DFT results

Crystal, Symmetry, Method, Volume [Å³/atom]
V3Hf2Ta3C8, P2/m, PBEsol, 10.4
S5TeZr3, P3m1, rev-vdW-DF2, 23.6